Relaxed structures from a DFT study of the In vacancy at the In core of the 90° Shockley partial in InP (F-43m)

They can include metastable forms and reference structures, such as a clean host or a free molecule. Learned potentials proposed many of the starting structures, and made any amorphous part.

The defect in the dipole's cell (In287P288, charge -3), relaxed in r2SCAN:
575
Lattice="20.4103 -20.5032 0.021 22.9027 20.5032 -0.0398 0 0 16.707" pbc="T T T"
In 23.65 -16.653 0.041
P 16.289 -14.086 0.035
P 23.53 -14.093 0.02
In 18.707 -13.232 0.028
P 11.419 -10.665 0.038
P 18.677 -10.67 0.015
In 13.844 -9.79 0.014
In 21.091 -9.814 0.004
In 8.974 -6.351 0.028
In 16.325 -6.345 0.001
P 37.698 -3.911 0.011
P 8.899 -3.786 0.032
In 3.988 -2.986 0.042
P 39.787 -0.443 0.005
P 36.899 2.94 0.034
P 7.972 2.983 -0.005
In 39.31 3.854 0.017
P 24.589 6.422 -0.021
P 31.885 6.354 0.024
In 27.013 7.265 -0.014
In 34.309 7.251 0.01
P 19.831 9.828 -0.007
P 27.056 9.83 -0.006
In 15.05 10.641 0.004
In 22.229 10.685 -0.009
In 29.478 10.689 0.006
P 15.01 13.188 0.049
P 22.189 13.243 0.003
P 29.458 13.257 -0.002
In 17.397 14.047 -0.006
In 24.594 14.098 -0.002
P 24.479 16.655 0.004
In 19.649 17.501 0.002
P 21.257 -17.515 0.05
P 3.62 -0.442 0.124
In 1.206 0.438 0.088
In 8.358 0.422 0.078
In 31.881 3.767 0.062
In 33.204 -3.077 0.218
P 33.947 -0.609 0.837
P 35.976 -0.61 1.812
P 15.478 -0.247 1.829
P 29.988 -0.493 1.911
In 25.337 0.447 1.949
In 11.805 0.638 1.853
In 13.94 3.88 1.94
In 12.677 -6.3 2.046
P 27.213 -3.861 2.034
P 12.766 -3.731 1.96
In 22.494 -2.962 2.048
In 29.613 -3.038 2.036
In 15.266 -2.768 2.039
P 22.892 -0.42 2.022
In 17.943 0.427 1.998
P 18.44 2.975 2.033
P 25.688 2.992 2.031
P 11.481 3.124 2.038
In 20.831 3.841 2.049
In 28.151 3.813 2.036
In 9.082 7.285 2.026
P 17.645 -17.505 2.137
In 20.052 -16.647 2.133
P 19.922 -14.092 2.114
P 27.099 -14.058 2.074
In 15.029 -13.269 2.121
In 22.327 -13.239 2.104
P 15.036 -10.686 2.108
P 22.288 -10.681 2.089
P 29.456 -10.678 2.066
In 31.872 -9.903 2.067
In 10.215 -9.766 2.129
In 17.46 -9.813 2.102
In 24.688 -9.817 2.082
P 31.848 -7.368 2.062
P 24.716 -7.264 2.069
P 10.233 -7.18 2.119
P 17.509 -7.248 2.093
In 19.933 -6.39 2.081
In 27.118 -6.417 2.06
P 5.248 -3.818 2.138
P 20.075 -3.834 2.074
In 36.514 -3.121 2.115
In 40.872 0.445 2.116
P 4.428 2.976 2.103
In 35.546 3.707 2.1
In 6.788 3.901 2.057
P 35.507 6.313 2.088
P 13.855 6.433 2.061
P 20.984 6.407 2.069
P 28.237 6.386 2.064
In 30.672 7.236 2.113
In 16.247 7.261 2.061
In 23.386 7.271 2.071
P 16.247 9.809 2.089
P 23.432 9.835 2.083
P 30.704 9.82 2.095
In 18.633 10.675 2.084
In 25.845 10.691 2.085
P 18.58 13.229 2.1
P 25.82 13.256 2.091
In 20.969 14.092 2.09
In 28.239 14.122 2.093
P 20.841 16.647 2.098
In 23.23 17.511 2.085
P 22.877 20.061 2.095
In 34.231 -6.541 2.187
In 7.673 -2.919 2.158
In 4.867 0.434 2.175
P 33.022 2.882 2.208
P 34.166 -4.011 2.34
P 7.332 -0.368 2.274
In 32.304 0.403 2.514
P 12.387 -0.485 4.037
In 28.798 0.416 3.971
P 30.623 -4.086 4.105
P 16.405 -3.773 4.149
P 23.661 -3.846 4.133
In 26.064 -2.985 4.115
In 11.626 -2.948 4.108
P 19.212 -0.396 4.111
P 26.405 -0.439 4.081
P 39.576 -0.433 4.122
In 21.672 0.438 4.109
In 37.078 0.409 4.124
P 29.342 2.938 4.144
P 14.929 2.989 4.131
P 22.049 2.987 4.127
In 17.317 3.837 4.137
In 24.475 3.843 4.125
P 24.605 6.41 4.149
P 10.268 6.493 4.122
In 12.68 7.272 4.142
P 21.247 -17.521 4.219
In 23.645 -16.664 4.21
P 16.277 -14.108 4.205
P 23.515 -14.109 4.193
In 25.91 -13.253 4.179
In 18.696 -13.249 4.198
P 11.421 -10.683 4.208
P 18.674 -10.687 4.183
P 25.854 -10.702 4.17
In 28.252 -9.874 4.157
In 13.836 -9.771 4.19
In 21.086 -9.829 4.177
P 21.13 -7.272 4.162
P 28.239 -7.335 4.15
P 13.863 -7.188 4.166
In 30.656 -6.603 4.155
In 23.533 -6.4 4.153
In 9.031 -6.261 4.214
In 16.306 -6.335 4.17
P 37.672 -3.874 4.242
P 9.056 -3.655 4.228
In 3.95 -2.99 4.213
In 18.867 -2.94 4.15
P 3.576 -0.443 4.201
In 1.157 0.428 4.204
In 14.829 0.403 4.153
P 36.852 2.966 4.176
P 7.903 3.105 4.167
In 39.289 3.83 4.171
In 10.289 3.959 4.155
P 17.406 6.402 4.162
P 31.871 6.36 4.223
In 34.31 7.229 4.182
In 19.796 7.264 4.158
In 27.029 7.263 4.155
P 12.65 9.813 4.151
P 19.821 9.825 4.176
P 27.077 9.837 4.166
In 15.057 10.615 4.186
In 22.219 10.684 4.171
In 29.5 10.716 4.181
P 15.025 13.148 4.233
P 22.173 13.243 4.181
P 29.509 13.299 4.177
In 17.382 14.076 4.194
In 24.577 14.095 4.175
P 24.448 16.652 4.178
In 19.619 17.527 4.174
In 31.838 3.779 4.284
In 32.917 -3.141 4.406
In 8.398 0.59 4.436
P 32.191 -0.652 4.923
In 10.861 0.598 5.744
P 30.15 -0.665 5.852
P 29.448 -10.683 6.25
P 24.691 -7.281 6.245
P 17.521 -7.249 6.245
In 27.093 -6.454 6.239
In 19.943 -6.393 6.246
P 27.15 -3.903 6.214
P 20.085 -3.837 6.222
In 29.551 -3.157 6.176
In 22.507 -2.968 6.226
P 22.887 -0.425 6.192
In 40.796 0.424 6.237
In 25.309 0.451 6.198
P 11.455 3.05 6.205
P 18.481 2.982 6.239
P 25.673 2.996 6.221
In 20.883 3.842 6.227
In 28.124 3.833 6.218
In 13.848 3.878 6.226
P 13.842 6.431 6.234
P 20.995 6.407 6.243
P 28.231 6.4 6.25
In 9.073 7.279 6.223
In 23.4 7.264 6.239
P 22.856 20.078 6.243
P 17.606 -17.518 6.305
In 20.021 -16.669 6.301
P 19.905 -14.108 6.29
P 27.09 -14.07 6.283
In 22.312 -13.256 6.281
In 15.069 -13.235 6.297
P 15.054 -10.664 6.273
P 22.272 -10.697 6.268
In 31.86 -9.888 6.263
In 10.221 -9.784 6.301
In 17.476 -9.81 6.27
In 24.671 -9.834 6.255
P 31.834 -7.355 6.268
P 10.235 -7.194 6.299
In 34.226 -6.526 6.328
In 12.677 -6.312 6.282
P 5.208 -3.853 6.291
P 12.747 -3.73 6.291
In 36.446 -2.987 6.317
In 7.618 -2.932 6.296
In 15.26 -2.91 6.283
P 36.056 -0.451 6.253
P 7.014 -0.439 6.349
In 4.648 0.421 6.33
In 18.116 0.431 6.277
P 4.398 2.979 6.286
In 35.631 3.82 6.306
In 6.771 3.885 6.279
P 35.555 6.393 6.273
In 30.666 7.249 6.303
In 16.239 7.26 6.255
P 16.241 9.81 6.284
P 23.433 9.826 6.253
P 30.702 9.828 6.276
In 18.626 10.685 6.264
In 25.845 10.675 6.255
P 18.572 13.239 6.286
P 25.805 13.237 6.258
In 20.959 14.111 6.265
In 28.22 14.096 6.258
P 20.824 16.668 6.268
In 23.214 17.527 6.261
P 34.148 -4.005 6.415
P 15.659 -0.374 6.416
P 33.191 2.968 6.36
In 33.628 0.453 6.691
P 10.578 -0.448 8.084
In 29.143 0.4 8.131
P 26.618 -0.433 8.204
P 25.858 -10.671 8.347
In 28.26 -9.842 8.335
P 21.127 -7.26 8.342
P 28.257 -7.301 8.333
P 13.898 -7.24 8.344
In 30.659 -6.494 8.348
In 16.338 -6.397 8.348
In 23.535 -6.394 8.336
P 30.655 -3.962 8.308
P 16.482 -3.847 8.332
P 23.676 -3.833 8.317
In 18.925 -2.984 8.33
In 26.087 -2.959 8.308
In 11.284 -2.919 8.286
P 19.362 -0.451 8.311
In 21.76 0.442 8.299
P 7.948 2.978 8.345
P 22.069 2.993 8.321
P 29.396 2.953 8.276
P 15.008 3.123 8.34
In 10.306 3.903 8.299
In 17.386 3.906 8.336
In 24.487 3.858 8.317
P 10.262 6.449 8.304
P 24.599 6.417 8.333
P 17.443 6.453 8.344
In 12.666 7.262 8.322
In 19.831 7.295 8.334
In 27.023 7.254 8.343
P 12.652 9.802 8.324
P 19.838 9.848 8.347
P 27.055 9.819 8.349
In 22.234 10.7 8.341
P 22.183 13.256 8.347
In 24.587 14.105 8.345
P 24.462 16.661 8.341
P 21.23 -17.524 8.391
In 23.624 -16.664 8.39
P 16.281 -14.104 8.39
P 23.512 -14.106 8.371
In 18.697 -13.245 8.382
In 25.895 -13.216 8.357
P 11.421 -10.687 8.395
P 18.673 -10.68 8.364
In 13.845 -9.81 8.372
In 21.086 -9.821 8.357
In 8.956 -6.376 8.388
P 8.861 -3.82 8.392
P 37.636 -3.848 8.409
In 3.969 -2.983 8.387
P 39.689 -0.429 8.357
In 37.205 0.344 8.437
In 1.141 0.424 8.391
In 8.196 0.402 8.431
P 36.869 2.93 8.377
In 31.885 3.757 8.438
In 39.276 3.829 8.368
P 31.886 6.347 8.387
In 34.318 7.224 8.378
In 15.043 10.657 8.37
In 29.476 10.673 8.369
P 14.991 13.201 8.418
P 29.445 13.239 8.355
In 17.359 14.11 8.366
In 19.599 17.528 8.358
In 33.005 -3.062 8.49
P 3.569 -0.441 8.457
In 14.545 0.613 8.536
P 33.663 -0.703 8.876
In 12.08 0.604 9.848
P 12.764 -3.722 10.301
P 29.965 -0.505 10.34
In 25.386 0.437 10.309
P 27.096 -14.064 10.43
P 22.283 -10.685 10.445
P 29.456 -10.669 10.419
In 31.873 -9.882 10.431
In 24.681 -9.821 10.44
P 24.703 -7.267 10.427
P 31.857 -7.349 10.42
In 19.939 -6.399 10.437
In 27.105 -6.423 10.42
In 12.68 -6.298 10.399
P 27.189 -3.869 10.405
P 20.093 -3.841 10.431
In 22.514 -2.961 10.409
In 29.588 -3.04 10.402
In 15.299 -2.924 10.408
P 15.907 -0.438 10.43
P 22.938 -0.422 10.384
In 18.277 0.424 10.431
In 40.887 0.433 10.437
P 11.441 3.05 10.38
P 18.507 2.986 10.422
P 25.706 2.988 10.393
In 28.171 3.802 10.395
In 6.774 3.891 10.411
In 13.811 3.948 10.423
In 20.894 3.856 10.418
P 21.003 6.418 10.423
P 28.247 6.378 10.422
P 13.848 6.484 10.425
In 9.075 7.295 10.383
In 16.252 7.277 10.436
In 23.402 7.28 10.423
P 16.246 9.825 10.449
P 23.437 9.842 10.431
In 18.631 10.692 10.436
In 25.848 10.696 10.435
P 18.577 13.243 10.44
P 25.815 13.259 10.437
In 20.966 14.103 10.436
In 28.232 14.123 10.445
P 20.84 16.653 10.43
In 23.226 17.514 10.429
P 22.899 20.064 10.441
P 17.633 -17.513 10.487
In 20.037 -16.656 10.484
P 19.92 -14.097 10.468
In 15.026 -13.282 10.48
In 22.324 -13.243 10.46
P 15.039 -10.696 10.466
In 10.22 -9.774 10.484
In 17.463 -9.826 10.457
P 17.516 -7.262 10.452
P 10.238 -7.186 10.471
In 34.222 -6.436 10.539
P 5.233 -3.819 10.483
In 7.658 -2.921 10.52
In 36.483 -2.873 10.502
P 36.042 -0.391 10.55
In 4.818 0.43 10.526
P 4.41 2.975 10.452
In 35.577 3.651 10.493
P 35.516 6.281 10.455
In 30.686 7.22 10.483
P 30.71 9.809 10.456
P 34.151 -3.908 10.623
P 33.05 2.834 10.559
P 7.272 -0.379 10.659
In 32.38 0.314 10.768
P 12.381 -0.428 12.21
In 28.8 0.422 12.374
In 37.43 0.416 12.446
P 23.521 -14.107 12.549
In 25.916 -13.25 12.535
P 18.683 -10.673 12.545
P 25.861 -10.697 12.525
In 28.258 -9.864 12.513
In 13.835 -9.768 12.541
In 21.094 -9.819 12.534
P 21.133 -7.263 12.525
P 28.249 -7.325 12.507
P 13.865 -7.185 12.519
In 30.664 -6.578 12.507
In 16.313 -6.352 12.536
In 23.536 -6.393 12.515
P 30.646 -4.062 12.468
P 37.706 -3.863 12.538
P 16.43 -3.8 12.54
P 23.666 -3.838 12.506
In 26.072 -2.981 12.495
In 11.664 -2.874 12.466
In 18.886 -2.949 12.509
P 26.406 -0.435 12.473
In 21.758 0.44 12.499
P 29.354 2.94 12.514
P 14.927 2.959 12.474
P 22.071 2.993 12.505
P 7.906 3.093 12.516
In 17.307 3.822 12.513
In 24.491 3.852 12.484
In 39.315 3.857 12.539
In 10.287 3.965 12.469
P 17.409 6.392 12.516
P 24.612 6.419 12.503
P 10.27 6.502 12.471
In 34.317 7.221 12.531
In 12.679 7.288 12.525
In 19.796 7.26 12.511
In 27.034 7.273 12.503
P 12.652 9.831 12.513
P 19.826 9.82 12.517
P 27.081 9.846 12.517
In 15.053 10.655 12.539
In 22.221 10.685 12.52
In 29.505 10.725 12.532
P 22.177 13.243 12.523
P 29.516 13.309 12.525
In 17.393 14.098 12.534
In 24.579 14.098 12.524
P 24.452 16.654 12.522
In 19.663 17.523 12.535
P 21.248 -17.519 12.573
In 23.648 -16.665 12.568
P 16.302 -14.085 12.563
In 18.714 -13.232 12.555
P 11.423 -10.688 12.565
In 9.04 -6.244 12.562
P 9.081 -3.64 12.568
In 3.954 -2.989 12.565
P 3.603 -0.439 12.589
P 19.338 -0.421 12.57
P 39.851 -0.432 12.584
In 1.185 0.433 12.558
In 14.816 0.355 12.587
P 36.917 2.967 12.58
In 31.875 3.716 12.641
P 31.888 6.318 12.587
P 15.024 13.194 12.572
In 32.948 -3.101 12.728
In 8.432 0.579 12.782
P 32.279 -0.614 13.361
In 10.96 0.652 14
P 30.209 -0.627 14.242
In 29.605 -3.114 14.542
P 36.25 -0.459 14.539
P 11.481 3.094 14.519
P 19.924 -14.091 14.648
P 27.104 -14.065 14.637
In 15.077 -13.22 14.646
In 22.329 -13.241 14.637
P 15.056 -10.651 14.628
P 22.287 -10.683 14.625
P 29.462 -10.671 14.605
In 31.871 -9.863 14.625
In 10.222 -9.766 14.648
In 17.478 -9.798 14.63
In 24.685 -9.819 14.609
P 24.71 -7.266 14.603
P 31.857 -7.324 14.621
P 10.245 -7.177 14.646
P 17.519 -7.24 14.619
In 19.941 -6.386 14.61
In 27.115 -6.435 14.597
In 12.685 -6.274 14.627
P 27.201 -3.884 14.584
P 5.223 -3.842 14.643
P 20.079 -3.835 14.599
P 12.784 -3.699 14.631
In 22.497 -2.965 14.592
In 36.537 -3.008 14.625
In 7.641 -2.936 14.636
In 15.297 -2.758 14.634
P 22.886 -0.424 14.607
In 17.982 0.401 14.62
In 25.292 0.464 14.574
P 4.417 2.981 14.643
P 18.45 2.96 14.608
P 25.674 3.007 14.586
In 20.837 3.833 14.586
In 6.791 3.886 14.629
In 28.121 3.855 14.566
P 13.853 6.384 14.58
P 20.99 6.401 14.595
P 28.23 6.418 14.602
P 35.563 6.41 14.634
In 9.088 7.286 14.579
In 16.229 7.258 14.605
In 23.391 7.265 14.59
In 30.671 7.251 14.642
P 16.242 9.811 14.62
P 23.431 9.828 14.605
P 30.706 9.833 14.625
In 18.633 10.667 14.608
In 25.843 10.681 14.605
P 18.593 13.219 14.612
P 25.81 13.244 14.61
In 20.979 14.093 14.621
In 28.227 14.105 14.608
P 20.863 16.646 14.624
In 23.249 17.518 14.624
P 22.985 20.075 14.646
P 17.644 -17.503 14.676
In 20.051 -16.649 14.666
In 34.248 -6.487 14.681
P 7.102 -0.432 14.746
In 4.714 0.426 14.711
In 40.983 0.457 14.65
P 33.25 2.925 14.75
In 13.927 3.803 14.664
In 35.677 3.844 14.654
P 34.204 -3.946 14.759
P 15.536 -0.252 14.899
In 33.914 0.433 15.062
P 10.851 -0.368 16.459
In 29.094 0.436 16.455
In 11.342 -2.909 16.64
P 26.597 -0.423 16.57
In 37.38 0.394 16.618
P 29.387 2.978 16.626
In 10.326 3.901 16.616
In 25.912 -13.196 16.707
P 25.883 -10.647 16.699
In 28.288 -9.81 16.689
P 21.132 -7.255 16.701
P 28.309 -7.258 16.686
P 13.895 -7.223 16.693
In 23.54 -6.39 16.69
In 30.714 -6.425 16.699
P 30.793 -3.862 16.67
P 16.448 -3.801 16.699
P 23.68 -3.831 16.675
In 18.886 -2.959 16.689
In 26.088 -2.953 16.656
P 19.257 -0.426 16.684
In 21.662 0.446 16.67
P 14.966 2.731 16.675
P 22.039 2.992 16.674
In 17.204 3.849 16.667
In 24.457 3.863 16.667
P 10.281 6.448 16.658
P 17.419 6.411 16.683
In 12.695 7.242 16.662
In 19.802 7.267 16.684
P 12.66 9.787 16.673
